Calculated properties

| compound | symmetry | system | functional | remark | energy of formation [eV] |
|---|---|---|---|---|---|
| tetragonal Ca2CuAl7 | #99 | neutral vacancy on the Ca sublattice (V_Ca) (next to 16 Al), 40-atom simulation cell, with respect to the elemental phases | PBEsol | - | 2.76 |
| L-SbOF | #62 | neutral H interstitial (H_i), 24-atom simulation cell, with respect to the elemental phases | PBE+D3(BJ) | - | 1.35 |
| In2AlGaO6 | Cm | neutral O vacancy (site 4 of 6), 30-atom cell, from the pure elements | MACE-MPA-0 (machine-learned potential) | - | 4.93 |
| PtPd5Si3 | Cm | neutral Si-on-Pd antisite (site 2 of 3), 27-atom cell, from the pure elements | PBEsol | - | 2.49 |
| trigonal In2GaP3 | #156 | neutral vacancy on the P sublattice (V_P) (next to 1 Ga and 3 In), 24-atom simulation cell, with respect to the elemental phases | r2SCAN | doubtful | 2.76 |
| ZrTe5 | - | neutral vacancy on the Zr sublattice (V_Zr) in a sheet, 36-atom cell, Zr-rich growth conditions | PBE | - | 4.64 |
| cubic ZrN | - | neutral vacancy on the Zr sublattice (V_Zr), 32-atom cell, N-rich growth conditions | AM05 | doubtful: it includes the strain energy of another functional's geometry | 0.01 |
| hexagonal MgY | #187 | neutral Mg antisite on the Y site (Mg_Y) (next to 12 Y), 24-atom cell, Mg-rich growth conditions | PBEsol | - | -0.03 |
| trigonal Zn3SSeTe | #156 | neutral vacancy on the Zn sublattice (V_Zn) (next to 3 Se and 1 Te), +0.75% biaxial strain in the (0001) plane of the ordered structure, 24-atom supercell, referenced to the pure elements | MACE-MPA-0 (machine-learned potential) | - | 2.12 |
| trigonal CdHgZn2S4 | #156 | neutral Zn antisite on the Cd site (Zn_Cd), 32-atom simulation cell, with respect to the elemental phases | r2SCAN | doubtful: it includes the strain energy of another functional's geometry | -0.56 |
| orthorhombic TiRu2NbO8 | #65 | neutral vacancy on the O sublattice (V_O) (next to 1 Nb, 1 Ru and 1 Ti), 24-atom simulation cell, with respect to the elemental phases | r2SCAN | - | 4.37 |
| TiIrO4 | P-421m | neutral Ir vacancy, 24-atom cell, from the pure elements | SevenNet-l3i5 (machine-learned potential) | - | 2.95 |